Simulation summary

NbAg7 [Fm-3m, no. 225] by SCAN (remark: doubtful: it includes the strain energy of another functional's geometry) => formation energy 0.3 eV/atom
ordered Ge0.5Sn2.5C [Pm, no. 6] by BEEF-vdW (remark: doubtful: it includes the strain energy of another functional's geometry) => formation energy 0.5 eV/atom
Cu3In2Sb [Amm2, no. 38] by SevenNet-0 (machine-learned potential) => formation energy 0.1 eV/atom
SrCu3O4 [Cmmm, no. 65] by r2SCAN-L (remark: doubtful: it includes the strain energy of another functional's geometry) => formation energy -1.3 eV/atom
CaY2TiP4 [P2/m, no. 10] by HSE06 hybrid DFT (remark: doubtful: it includes the strain energy of another functional's geometry) => formation energy -1.4 eV/atom
ordered HgSe0.8Te0.2 [P3m1, no. 156] by r2SCAN meta-GGA (remark: doubtful: it includes the strain energy of another functional's geometry) => formation energy -0.2 eV/atom
Ru2AgCu5 [P3m1, no. 156] by r2SCAN+rVV10 (remark: doubtful: it includes the strain energy of another functional's geometry) => formation energy 0.2 eV/atom
ordered Sr0.8Ca0.2O [I4/m, no. 87] by LAK (remark: doubtful: it includes the strain energy of another functional's geometry) => formation energy -3.0 eV/atom
NbW3S5Te3 [P3m1, no. 156] by rev-vdW-DF2 => formation energy -0.6 eV/atom
Ta3TiC2Pb2 [P3m1, no. 156] by rMS-RPBEl => formation energy -0.3 eV/atom
C4H4N8 [P21/c] by r2SCAN+D3(BJ) (remark: doubtful: it includes the strain energy of another functional's geometry) => formation energy 0.3 eV/atom
TaPtSi [F-43m, no. 216] by WC (remark: doubtful: it includes the strain energy of another functional's geometry) => formation energy -0.3 eV/atom
Cu2InMnSe4 [I-42m, no. 121] by r2SCAN meta-GGA => formation energy -0.6 eV/atom
Mo2NiAs [P21/m, no. 11] by MACE-MPA-0 (machine-learned potential) => formation energy -0.1 eV/atom
Cu5Co7 [P3m1, no. 156] by TM (remark: doubtful: it includes the strain energy of another functional's geometry) => formation energy 0.1 eV/atom
BaMg2Cd3 [P4/mmm, no. 123] by r2SCAN meta-GGA => formation energy -0.2 eV/atom
Mn5Co [Amm2, no. 38] by WC (remark: doubtful: it includes the strain energy of another functional's geometry) => formation energy 0.0 eV/atom
Ti2Ru8Zn3InGa2 [I4/mmm] by DFT-LDA (remark: doubtful: it includes the strain energy of another functional's geometry) => formation energy -0.2 eV/atom
ordered Hf0.5Ti0.5S1.5Se0.5 [Cm, no. 8] by RPA@r2SCAN => formation energy -1.6 eV/atom
Au6In2SnSb [Pmm2, no. 25] by PET-OMat-S (machine-learned potential) => formation energy 0.0 eV/atom
Pt4NiAl2Si3 [Amm2, no. 38] by r2SCAN meta-GGA (remark: doubtful: it includes the strain energy of another functional's geometry) => formation energy -0.5 eV/atom
Y4Au3Sb [I4/mmm, no. 139] by BEEF-vdW => formation energy -0.8 eV/atom
Sb4SSe5 [C2/m] by PET-OMAD-S (machine-learned potential) => formation energy -0.2 eV/atom
Sc4BiSe3 [P2/c, no. 13] by MS-PBEl (remark: doubtful: it includes the strain energy of another functional's geometry) => formation energy -1.3 eV/atom